{"formula": "indium monosulfide", "sg": "C2/m, #12", "case": "2D slab, number of layers: 3", "xc": "HSE06@PBE", "theoretical lowest direct bandgap [eV]": 2.556, "experimental value": "bulk InS (β, orthorhombic): smallest direct gap = 2.58 eV"}